According to ωB97M(2) with measured sublimation enthalpies, the reaction Ni(tmeda)Cl2(g) + 2/3 NH3(g) → Ni(s) + tmeda(g) + 1/3 N2(g) + 2 HCl(g) (tmeda: tetramethylethylenediamine) (remark: the same calculation in ωB97M-V missed its lab check) has an enthalpy of reaction at 298 K of 1.79 eV.
According to ωB97M-V with measured sublimation enthalpies and rev-vdW-DF2's formation energy of the solid, the reaction ScBr3(g) + 5/6 Si3H8(g) → ScSi(s) + 3/2 SiBr2(g) + 10/3 H2(g) (remark: this method missed its lab check) has an enthalpy of reaction at 298 K of 1.79 eV.
According to ωB97M-V with measured sublimation enthalpies, the reaction [Al(CH3)2Cl]2(g) + 1/3 [CuI]3(g) → Cu(s) + Al(CH3)2I(g) + Al(CH3)Cl2(g) + CH3(g) (remark: this method missed its lab check) has an enthalpy of reaction at 298 K of 2.48 eV.
According to ωB97M(2) with measured sublimation enthalpies, the reaction Ir(CH2CHCH2)(CO)3(g) + 7/2 H2(g) → Ir(s) + 3 CO(g) + 3 CH4(g) (remark: the same calculation in ωB97M-V missed its lab check) has an enthalpy of reaction at 298 K of -1.24 eV.
According to ωB97M(2) with measured sublimation enthalpies, the reaction MoO2(acac)2(g) + 3 HCOOH(g) → Mo(s) + 2 CH2CCHC(CH2)OH(g) + 3 CO2(g) + 4 H2O(g) (acac: acetylacetonate) (remark: the same calculation in ωB97M-V missed its lab check) has an enthalpy of reaction at 298 K of 4.27 eV.
At the CCSD(T) with measured sublimation enthalpies level, the overall reaction WO2Cl2(g) + 3 HCOOH(g) → W(s) + 3 CO2(g) + 2 HCl(g) + 2 H2O(g) shows an enthalpy of reaction at 298 K of 0.03 eV.